Computed values

Crystal  Space group  Functional  Crystallographic density Dx [g/cc]  Energy relative to the most stable decomposition products [meV atom⁻¹]  E_coh per atom [eV per atom]  Fermi-level density of states [per eV per atom]
Nb₈Ga₃C₇  R3̄m  r2SCAN  7.32  27  6.84  0.34